Simulation summary

Task: estimate the scalar-relativistic MP2 result for a pair of neutral Be and S atoms in vacuum (lowest-energy state found, zero impact parameter, as a function of c.m. collision energy) (remark: not checked against measurements).
Answer: turning-point distance for a collision energy of 1000 eV 0.2572 Å and turning-point distance for a collision energy of 3000 eV 0.1374 Å

Task: estimate the scalar-relativistic LDA result for a pair of neutral V and Os atoms in vacuum (lowest-energy state found, zero impact parameter, as a function of c.m. collision energy) (remark: not checked against measurements; lacks spin-orbit coupling, which matters here).
Answer: turning-point distance for a collision energy of 1 eV 1.466 Å, turning-point distance for a collision energy of 3 eV 1.435 Å, turning-point distance for a collision energy of 10 eV 1.357 Å, turning-point distance for a collision energy of 30 eV 1.229 Å and turning-point distance for a collision energy of 100 eV 1.035 Å

Task: estimate the scalar-relativistic ωB97M-V result for an isolated pair of neutral Na and Ta atoms (lowest electronic state found, head-on collision, by centre-of-mass energy) (remark: not checked against measurements; lacks spin-orbit coupling, which matters here).
Answer: turning-point distance for a collision energy of 1 eV 2.183 Å, turning-point distance for a collision energy of 3 eV 1.921 Å, turning-point distance for a collision energy of 10 eV 1.561 Å, turning-point distance for a collision energy of 30 eV 1.280 Å and turning-point distance for a collision energy of 100 eV 0.982 Å

Task: estimate the scalar-relativistic LDA result for a pair of neutral He and Ca atoms in vacuum (lowest-energy state found, zero impact parameter, as a function of c.m. collision energy) (remark: not checked against measurements).
Answer: turning-point distance for a collision energy of 1 eV 1.787 Å, turning-point distance for a collision energy of 3 eV 1.458 Å, turning-point distance for a collision energy of 10 eV 1.145 Å, turning-point distance for a collision energy of 30 eV 0.846 Å, turning-point distance for a collision energy of 100 eV 0.555 Å and turning-point distance for a collision energy of 300 eV 0.3658 Å

Q: What does scalar-relativistic PBE0 give for a pair of neutral Br and W atoms in vacuum (lowest-energy state found, zero impact parameter, as a function of c.m. collision energy) (remark: not checked against measurements)?
A: The turning-point distance for a collision energy of 300 eV is 0.919 Å, the turning-point distance for a collision energy of 1000 eV is 0.679 Å and the turning-point distance for a collision energy of 3000 eV is 0.503 Å.

Q: What does scalar-relativistic LDA give for an isolated pair of neutral Sc and Ga atoms (lowest electronic state found, head-on collision, by centre-of-mass energy) (remark: not checked against measurements)?
A: The turning-point distance for a collision energy of 1000 eV is 0.522 Å and the turning-point distance for a collision energy of 3000 eV is 0.3578 Å.

Q: What does scalar-relativistic MP2 give for a pair of neutral Co and Ge atoms in vacuum (lowest-energy state found, zero impact parameter, as a function of c.m. collision energy) (remark: not checked against measurements; less sure, as one determinant describes the pair poorly)?
A: The turning-point distance for a collision energy of 100 eV is 0.991 Å.

Q: What does scalar-relativistic LDA give for a pair of neutral Cu and Mo atoms in vacuum (lowest-energy state found, zero impact parameter, as a function of c.m. collision energy) (remark: not checked against measurements)?
A: The turning-point distance for a collision energy of 1000 eV is 0.604 Å and the turning-point distance for a collision energy of 3000 eV is 0.4277 Å.

Task: estimate the scalar-relativistic MP2 result for a free pair of neutral magnesium atoms (lowest-energy state found, zero impact parameter, as a function of c.m. collision energy) (remark: not checked against measurements).
Answer: turning-point distance for a collision energy of 1000 eV 0.346 Å and turning-point distance for a collision energy of 3000 eV 0.2116 Å

Q: What does scalar-relativistic MP2 give for a pair of neutral Ge and W atoms in vacuum (lowest-energy state found, zero impact parameter, as a function of c.m. collision energy) (remark: not checked against measurements; lacks spin-orbit coupling, which matters here)?
A: The turning-point distance for a collision energy of 1 eV is 1.831 Å, the turning-point distance for a collision energy of 3 eV is 1.754 Å, the turning-point distance for a collision energy of 10 eV is 1.590 Å and the turning-point distance for a collision energy of 100 eV is 1.123 Å.

Task: estimate the scalar-relativistic CCSD(T) result for a pair of neutral Se and Mo atoms in vacuum (lowest-energy state found, zero impact parameter, as a function of c.m. collision energy) (remark: not checked against measurements).
Answer: turning-point distance for a collision energy of 1 eV 1.799 Å, turning-point distance for a collision energy of 3 eV 1.729 Å, turning-point distance for a collision energy of 10 eV 1.585 Å, turning-point distance for a collision energy of 30 eV 1.389 Å, turning-point distance for a collision energy of 300 eV 0.871 Å and turning-point distance for a collision energy of 1000 eV 0.626 Å

Q: What does scalar-relativistic PBE0 give for a pair of neutral Ti and Mo atoms in vacuum (lowest-energy state found, zero impact parameter, as a function of c.m. collision energy) (remark: not checked against measurements)?
A: The turning-point distance for a collision energy of 1 eV is 1.591 Å, the turning-point distance for a collision energy of 3 eV is 1.523 Å, the turning-point distance for a collision energy of 10 eV is 1.389 Å, the turning-point distance for a collision energy of 30 eV is 1.223 Å, the turning-point distance for a collision energy of 100 eV is 1.003 Å and the turning-point distance for a collision energy of 300 eV is 0.799 Å.

Q: What does scalar-relativistic LDA give for a pair of neutral Be and As atoms in vacuum (lowest-energy state found, zero impact parameter, as a function of c.m. collision energy) (remark: not checked against measurements)?
A: The turning-point distance for a collision energy of 1000 eV is 0.3119 Å and the turning-point distance for a collision energy of 3000 eV is 0.1878 Å.

Task: estimate the scalar-relativistic LDA result for a pair of neutral Si and K atoms in vacuum (lowest-energy state found, zero impact parameter, as a function of c.m. collision energy) (remark: not checked against measurements).
Answer: turning-point distance for a collision energy of 1000 eV 0.4294 Å and turning-point distance for a collision energy of 3000 eV 0.2669 Å

Q: What does scalar-relativistic MP2 give for an isolated pair of neutral Be and Ar atoms (lowest electronic state found, head-on collision, by centre-of-mass energy) (remark: not checked against measurements)?
A: The turning-point distance for a collision energy of 1 eV is 2.138 Å, the turning-point distance for a collision energy of 3 eV is 1.623 Å, the turning-point distance for a collision energy of 10 eV is 1.261 Å, the turning-point distance for a collision energy of 30 eV is 0.995 Å, the turning-point distance for a collision energy of 100 eV is 0.696 Å and the turning-point distance for a collision energy of 300 eV is 0.4519 Å.

Q: What does scalar-relativistic MP2 give for a pair of neutral K and Se atoms in vacuum (lowest-energy state found, zero impact parameter, as a function of c.m. collision energy) (remark: not checked against measurements)?
A: The turning-point distance for a collision energy of 1 eV is 2.022 Å, the turning-point distance for a collision energy of 3 eV is 1.888 Å, the turning-point distance for a collision energy of 10 eV is 1.636 Å, the turning-point distance for a collision energy of 30 eV is 1.338 Å, the turning-point distance for a collision energy of 100 eV is 1.044 Å and the turning-point distance for a collision energy of 300 eV is 0.775 Å.

Q: What does scalar-relativistic PBE0 give for a pair of neutral Mn and Fe atoms in vacuum (lowest-energy state found, zero impact parameter, as a function of c.m. collision energy) (remark: not checked against measurements)?
A: The turning-point distance for a collision energy of 1000 eV is 0.512 Å and the turning-point distance for a collision energy of 3000 eV is 0.3547 Å.

Task: estimate the scalar-relativistic r2SCAN result for an isolated pair of neutral Rh and Ta atoms (lowest electronic state found, head-on collision, by centre-of-mass energy) (remark: not checked against measurements).
Answer: turning-point distance for a collision energy of 300 eV 0.940 Å, turning-point distance for a collision energy of 1000 eV 0.716 Å and turning-point distance for a collision energy of 3000 eV 0.529 Å

Task: estimate the scalar-relativistic LDA result for a pair of neutral Sc and Cs atoms in vacuum (lowest-energy state found, zero impact parameter, as a function of c.m. collision energy) (remark: not checked against measurements).
Answer: turning-point distance for a collision energy of 1 eV 2.271 Å, turning-point distance for a collision energy of 3 eV 2.069 Å, turning-point distance for a collision energy of 10 eV 1.787 Å, turning-point distance for a collision energy of 30 eV 1.494 Å, turning-point distance for a collision energy of 100 eV 1.158 Å and turning-point distance for a collision energy of 300 eV 0.875 Å

Task: estimate the scalar-relativistic ωB97M-V result for a pair of neutral C and Lu atoms in vacuum (lowest-energy state found, zero impact parameter, as a function of c.m. collision energy) (remark: not checked against measurements).
Answer: turning-point distance for a collision energy of 1000 eV 0.4334 Å and turning-point distance for a collision energy of 3000 eV 0.2876 Å

Task: estimate the scalar-relativistic MP2 result for a pair of neutral Mn and W atoms in vacuum (lowest-energy state found, zero impact parameter, as a function of c.m. collision energy) (remark: not checked against measurements; lacks spin-orbit coupling, which matters here; far from CCSD(T), as second order isn't enough).
Answer: turning-point distance for a collision energy of 1 eV 1.971 Å, turning-point distance for a collision energy of 3 eV 1.370 Å, turning-point distance for a collision energy of 10 eV 1.316 Å and turning-point distance for a collision energy of 30 eV 1.210 Å

Task: estimate the scalar-relativistic MP2 result for an isolated pair of neutral Sn and Ir atoms (lowest electronic state found, head-on collision, by centre-of-mass energy) (remark: not checked against measurements; lacks spin-orbit coupling, which matters here).
Answer: turning-point distance for a collision energy of 1 eV 1.891 Å, turning-point distance for a collision energy of 3 eV 1.832 Å, turning-point distance for a collision energy of 10 eV 1.693 Å, turning-point distance for a collision energy of 30 eV 1.503 Å, turning-point distance for a collision energy of 100 eV 1.251 Å and turning-point distance for a collision energy of 300 eV 1.003 Å

Task: estimate the scalar-relativistic ωB97M-V result for a pair of neutral Mg and Cu atoms in vacuum (lowest-energy state found, zero impact parameter, as a function of c.m. collision energy) (remark: not checked against measurements).
Answer: turning-point distance for a collision energy of 1 eV 1.840 Å, turning-point distance for a collision energy of 3 eV 1.659 Å, turning-point distance for a collision energy of 10 eV 1.386 Å, turning-point distance for a collision energy of 30 eV 1.127 Å, turning-point distance for a collision energy of 100 eV 0.876 Å and turning-point distance for a collision energy of 300 eV 0.656 Å

Task: estimate the scalar-relativistic r2SCAN result for an isolated pair of neutral Be and Pt atoms (lowest electronic state found, head-on collision, by centre-of-mass energy) (remark: not checked against measurements; lacks spin-orbit coupling, which matters here).
Answer: turning-point distance for a collision energy of 1 eV 1.400 Å, turning-point distance for a collision energy of 3 eV 1.341 Å, turning-point distance for a collision energy of 10 eV 1.209 Å, turning-point distance for a collision energy of 30 eV 1.030 Å and turning-point distance for a collision energy of 100 eV 0.798 Å

Task: estimate the scalar-relativistic MP2 result for a pair of neutral N and Os atoms in vacuum (lowest-energy state found, zero impact parameter, as a function of c.m. collision energy) (remark: not checked against measurements).
Answer: turning-point distance for a collision energy of 300 eV 0.662 Å, turning-point distance for a collision energy of 1000 eV 0.4633 Å and turning-point distance for a collision energy of 3000 eV 0.3129 Å

Q: What does scalar-relativistic r2SCAN give for a pair of neutral Ni and Cd atoms in vacuum (lowest-energy state found, zero impact parameter, as a function of c.m. collision energy) (remark: not checked against measurements)?
A: The turning-point distance for a collision energy of 1 eV is 1.970 Å, the turning-point distance for a collision energy of 3 eV is 1.826 Å, the turning-point distance for a collision energy of 10 eV is 1.590 Å, the turning-point distance for a collision energy of 30 eV is 1.354 Å, the turning-point distance for a collision energy of 100 eV is 1.087 Å and the turning-point distance for a collision energy of 300 eV is 0.842 Å.

Q: What does scalar-relativistic CCSD(T) give for a pair of neutral Br and I atoms in vacuum (lowest-energy state found, zero impact parameter, as a function of c.m. collision energy) (remark: not checked against measurements)?
A: The turning-point distance for a collision energy of 1 eV is 2.005 Å, the turning-point distance for a collision energy of 3 eV is 1.913 Å, the turning-point distance for a collision energy of 10 eV is 1.735 Å, the turning-point distance for a collision energy of 30 eV is 1.507 Å, the turning-point distance for a collision energy of 100 eV is 1.209 Å and the turning-point distance for a collision energy of 300 eV is 0.937 Å.

Q: What does scalar-relativistic MP2 give for a pair of neutral Cu and Ru atoms in vacuum (lowest-energy state found, zero impact parameter, as a function of c.m. collision energy) (remark: not checked against measurements; less sure, as one determinant describes the pair poorly)?
A: The turning-point distance for a collision energy of 10 eV is 1.509 Å, the turning-point distance for a collision energy of 30 eV is 1.285 Å and the turning-point distance for a collision energy of 100 eV is 1.041 Å.

Q: What does scalar-relativistic Hartree-Fock give for a pair of neutral Ca and Bi atoms in vacuum (lowest-energy state found, zero impact parameter, as a function of c.m. collision energy) (remark: not checked against measurements)?
A: The turning-point distance for a collision energy of 300 eV is 0.909 Å, the turning-point distance for a collision energy of 1000 eV is 0.651 Å and the turning-point distance for a collision energy of 3000 eV is 0.4567 Å.

Q: What does scalar-relativistic LDA give for a pair of neutral Si and Rb atoms in vacuum (lowest-energy state found, zero impact parameter, as a function of c.m. collision energy) (remark: not checked against measurements)?
A: The turning-point distance for a collision energy of 1000 eV is 0.511 Å and the turning-point distance for a collision energy of 3000 eV is 0.3343 Å.

Q: What does scalar-relativistic PBE0 give for a pair of neutral In and Hf atoms in vacuum (lowest-energy state found, zero impact parameter, as a function of c.m. collision energy) (remark: not checked against measurements; lacks spin-orbit coupling, which matters here)?
A: The turning-point distance for a collision energy of 1 eV is 2.195 Å, the turning-point distance for a collision energy of 3 eV is 2.050 Å, the turning-point distance for a collision energy of 10 eV is 1.803 Å, the turning-point distance for a collision energy of 30 eV is 1.531 Å and the turning-point distance for a collision energy of 100 eV is 1.226 Å.

Task: estimate the scalar-relativistic r2SCAN result for an isolated pair of neutral Sb and W atoms (lowest electronic state found, head-on collision, by centre-of-mass energy) (remark: not checked against measurements).
Answer: turning-point distance for a collision energy of 300 eV 0.993 Å, turning-point distance for a collision energy of 1000 eV 0.744 Å and turning-point distance for a collision energy of 3000 eV 0.549 Å